MS2 run on YAu2Cd [Fm-3m], on the lattice of YAu2In finished: calculated E_g = 0.0 eV
LDA run on Cu2ZnSnS4 [I-42m], +1.6% uniaxial strain along [001] (remark: doubtful: the gap is so narrow that the bands may be crossed or inverted) finished: calculated E_g = 0.1 eV
RPBE run on CdPbTe2 [R3m] finished: calculated E_g = 1.0 eV
LAK run on InAlPSb [P3m1] finished: calculated E_g = 0.6 eV
HSE06@PBE run on In3GaSe3S [P3m1], -0.75% biaxial strain in the (0001) plane finished: calculated E_g = 1.3 eV
PBE run on Pb2ZrTiO6 [P4mm], -0.8% biaxial strain in the (001) plane finished: calculated E_g = 1.6 eV
LDA (VWN) run on Y3AlN4 [P-43m] finished: calculated E_g = 0.6 eV
HSE06@PBE run on Bi₂TeSe [P3m1], (0001) plane strained biaxially by -1% (remark: doubtful: the k-points may have missed a band edge, or a crossing of bands) finished: calculated E_g = 0.4 eV
LDA run on Fe3Si [Pm-3n] finished: calculated E_g = 0.0 eV; vs experimental value: Fe3Si (Fm-3m): band gap 0 eV (metallic, no gap)
PBE run on BiGaN₂ [P3m1] finished: calculated E_g = 0.0 eV
GW (G0W0 from PBE) run on BaSrTiO₄ [I4mm] finished: calculated E_g = 3.7 eV
PBE+D3(BJ) run on HfPtS₄ [P2/m], +1.6% [001] uniaxial strain finished: calculated E_g = 0.6 eV
HSE06@PBE run on Cd₃Zn₃S₅Se [Cm] finished: calculated E_g = 2.3 eV
PBEsol run on SrBaZr₂O₆ [Pmm2] finished: calculated E_g = 3.2 eV
PBEsol run on LiCrS₂ [C2/m], +0.5% [001] uniaxial strain finished: calculated E_g = 0.8 eV
HSE06 run on orthorhombic perovskite barium titanate, -1.5% [001] uniaxial strain finished: calculated E_g = 3.4 eV; vs experimental value: unstrained BaTiO3 (P4mm): band gap 3.4 eV (bulk)